| formula | system | theory | remark | result |
|---|---|---|---|---|
| CoSi₂(001)/Pca2_1-Hf₀.₅Zr₀.₅O₂(001)/CoSi₂(001) junction in short circuit with Si termination of both electrodes | 8 cation planes thick, ordered alloy, fluorite-type CoSi2 strained to fit the film, abrupt single-domain model, polarization counted from cubic fluorite, with 1/2 N added for each outermost cation at its top interface | RPBE on r²SCAN+rVV10 geometries | not checked against measurements; the electrode is strained by up to 5.1% | difference in average electron barrier height of the two interfaces (polarization up minus down) -0.13 eV; energy difference between the two polarisation directions (upward minus downward) 0.44 J/m² |
| shorted FeCAP made of (111)-oriented Pca21 Hf₀.₅Zr₀.₅O₂ and Ru(0001) electrodes | 6 cation planes thick, ordered alloy, hcp Ru strained to fit the film, abrupt single-domain model, polarization counted from cubic fluorite, with Sn in place of all the outermost cations at its top interface | LDA on r²SCAN+rVV10 geometries | not checked against measurements | difference in average electron barrier height of the two interfaces (polarization up minus down) -0.26 eV; energy difference between the two polarisation directions (upward minus downward) -0.43 J/m² |
| a shorted capacitor of polar (Pca21) ZrO2 (001) between W(110) electrodes | 8 cation planes thick, bcc W strained to fit the film, abrupt single-domain model, polarization counted from cubic fluorite, with 1/2 O removed and 1/2 N added for each outermost cation at its top interface | RPBE on r²SCAN+rVV10 geometries | not checked against measurements | difference in average electron barrier height of the two interfaces (polarization up minus down) -0.22 eV; energy difference between the two polarisation directions (upward minus downward) 0.07 J/m² |
| short-circuited Mo(110)/wurtzite Al₀.₆₇Sc₀.₃₃N(0001)/Mo(110) capacitor | 8 cation planes thick, ordered alloy with zigzag chains of the rarer cation, bcc Mo strained to fit the film, single domain, with 1/3 O added for each outermost cation at its top interface | TASK on r²SCAN+rVV10 geometries | not checked against measurements; an interface reacted | difference in average electron barrier height of the two interfaces (polarization up minus down) -0.33 eV |
| a shorted capacitor of polar (Pca21) Hf0.5Zr0.5O2 (001) between W(110) electrodes | 8 cation planes thick, ordered alloy, bcc W strained to fit the film, abrupt single-domain model, polarization counted from cubic fluorite, with Ru in place of the metal of the electrode's first plane at its top interface | LDA on r²SCAN+rVV10 geometries | not checked against measurements; an electrode reconstructed | difference in average electron barrier height of the two interfaces (polarization up minus down) 0.05 eV; energy difference between the two polarisation directions (upward minus downward) -0.65 J/m² |
| shorted capacitor of wurtzite Al0.67Sc0.33N (0001) on Ti-ended TiN(111) and under W(110) | 8 cation planes thick, ordered alloy with zigzag chains of the rarer cation, rock-salt TiN and bcc W strained to fit the film, abrupt single-domain model | PBEsol on r²SCAN+rVV10 geometries | not checked against measurements; the bottom electrode is strained by up to 5.6% | difference in average electron barrier height of the two interfaces (polarization up minus down) -0.28 eV; energy difference between the two polarisation directions (upward minus downward) -1.03 J/m² |
| shorted metal-ferroelectric-metal structure of Pca2_1 Hf₀.₅Zr₀.₅O₂(001) with N-terminated TiN(111) as top and bottom electrodes | 8 cation planes thick, ordered alloy, rock-salt TiN strained to fit the film, abrupt single-domain model, polarization counted from cubic fluorite, with 1/2 O removed for each outermost cation at its top interface | r²SCAN+rVV10 | not checked against measurements; an electrode reconstructed | difference in average electron barrier height of the two interfaces (polarization up minus down) -0.79 eV; energy difference between the two polarisation directions (upward minus downward) 0.14 J/m²; top-electrode voltage needed to cancel the built-in energy bias between the two polarities, to first order -0.10 V |
| shorted FeCAP made of (001)-oriented Pca21 ZrO₂ and Mo(110) electrodes | 8 cation planes thick, bcc Mo strained to fit the film, abrupt single-domain model, polarization counted from cubic fluorite, with 1/2 O added and 1/2 H added for each outermost cation at its top interface | PBEsol on r²SCAN+rVV10 geometries | not checked against measurements | difference in average electron barrier height of the two interfaces (polarization up minus down) 0.06 eV; energy difference between the two polarisation directions (upward minus downward) -0.14 J/m² |
| ferroelectric orthorhombic (Pca2_1) Hf₀.₅Zr₀.₅O₂(001) sandwiched between RuAl(110) electrodes under short-circuit conditions | 8 cation planes thick, ordered alloy, CsCl-type RuAl strained to fit the film, abrupt single-domain model, polarization counted from cubic fluorite, with 1/2 O removed and 1/2 N added for each outermost cation at its top interface | r²SCAN+rVV10 | not checked against measurements | difference in average electron barrier height of the two interfaces (polarization up minus down) 0.00 eV; energy difference between the two polarisation directions (upward minus downward) 0.00 J/m²; top-electrode voltage needed to cancel the built-in energy bias between the two polarities, to first order 0.00 V |
| shorted capacitor of wurtzite Al0.67Sc0.33N (0001) on Pt(111) and under Zr-ended ZrN(111) | 8 cation planes thick, ordered alloy with zigzag chains of the rarer cation, fcc Pt and rock-salt ZrN strained to fit the film, abrupt single-domain model | RPBE on r²SCAN+rVV10 geometries | not checked against measurements | difference in average electron barrier height of the two interfaces (polarization up minus down) -0.56 eV; energy difference between the two polarisation directions (upward minus downward) 2.45 J/m² |
| short-circuited TiN(111)/AlN(0001)/TiN(111) capacitor with a wurtzite film and Ti-terminated electrodes | 8 cation planes thick, rock-salt TiN strained to fit the film, abrupt single-domain model, with 2/3 N added for each outermost cation at its top interface | LDA on r²SCAN+rVV10 geometries | not checked against measurements; an electrode reconstructed | difference in average electron barrier height of the two interfaces (polarization up minus down) -0.19 eV; energy difference between the two polarisation directions (upward minus downward) -3.69 J/m² |
| a shorted capacitor of polar (Pca21) Hf0.5Zr0.5O2 (111) between Rh(111) electrodes | 6 cation planes thick, ordered alloy, fcc Rh strained to fit the film, abrupt single-domain model, polarization counted from cubic fluorite, with 1 O added for each outermost cation at its top interface | PBEsol on r²SCAN+rVV10 geometries | not checked against measurements | difference in average electron barrier height of the two interfaces (polarization up minus down) 0.08 eV; energy difference between the two polarisation directions (upward minus downward) -0.50 J/m² |